Simulation summary

Q: What does transition-state theory on r²SCAN+rVV10 give for the reaction O-H* + HfCp(NMe2)3 → O-Hf(C5H5)(NMe2)2* + HNMe2 (HfCp(NMe2)3 = (cyclopentadienyl)tris(dimethylamido)hafnium) at a full inhibitor layer of octylphosphonic acid (bound by OctPO3H2 + OH* → PC8H17O3* + H* + H2O; 5.0 per nm²) on amorphous HfO$_2$ surface with an OH density of 6.7 nm⁻² (1.19 nm² supercell, gas pressure 10 Pa) (remark: not checked against measurements; a structure isn't fully relaxed; from a constrained structure, not a true saddle; one patch of a glass that a learned potential made; the reference layer relaxed to a lower form; with estimated vibrations)?
A: The log10 of the prefactor of the reaction from the adsorbed state in s⁻¹ (250 °C) is 8.1 and the log10 of the rate constant of the reaction from the adsorbed state in s⁻¹ (250 °C) is -161.2.

Task: estimate the optB88-vdW//r²SCAN+rVV10 result for the reaction [C8H20NSi]* + Ru(EtCp)2 → EtCp* + [C8H20NSi]Ru(EtCp)* (Ru(EtCp)2 = bis(ethylcyclopentadienyl)ruthenium) at a full inhibitor layer of (tert-butyl)(dimethylamino)dimethylsilane (bound by SiMe2(tBu)(NMe2) → SiC8H20N* + ½ H2; 1.9 per nm²) on clean Ru(0001) (surface cell area 1.57 nm²) (remark: not checked against measurements; from a constrained structure, not a true saddle).
Answer: transition-state energy (relative to the separated reactants) 4.85 eV and activation barrier (from the adsorbed state) 5.90 eV

Q: What does rev-vdW-DF2//r²SCAN+rVV10 give for the reaction N-H* + HfCp(NMe2)3 → N-Hf(NMe2)3* + CpH (HfCp(NMe2)3 = (cyclopentadienyl)tris(dimethylamido)hafnium) on NH$_2$-terminated α-cristobalite SiO$_2$(101) (4.9 NH$_2$/nm²) (surface cell area 1.63 nm²) (remark: not checked against measurements; the slab has a lower form; the surface is metastable, as it has a lower form)?
A: The reaction energy (from the separated reactants to the adsorbed products) is -0.21 eV, the reaction energy (from the separated reactants to the separated products) is 0.16 eV and the desorption energy of the gaseous product is 0.37 eV.

Task: estimate the transition-state theory on rev-vdW-DF2//r²SCAN+rVV10 result for the reaction [C4H9S]* + NiCp2 → C5H5* + [C4H9S]Ni(C5H5) (NiCp2 = bis(cyclopentadienyl)nickel) at a full inhibitor layer of butanethiol (bound by BuSH → C4H9S* + ½ H2; 5.6 per nm²), less one molecule per cell, on clean TiN(100) (1.78 nm² supercell, gas pressure 10 Pa) (remark: not checked against measurements; from a constrained structure, not a true saddle; the final products' energy is unknown; the reference layer relaxed to a lower form; with estimated vibrations).
Answer: log10 of the net rate per site in s⁻¹, ignoring competing reactions (150 °C) -47.5, log10 of the net rate per site in s⁻¹, ignoring competing reactions (250 °C) -38.4 and log10 of the net rate per site in s⁻¹, ignoring competing reactions (350 °C) -32.2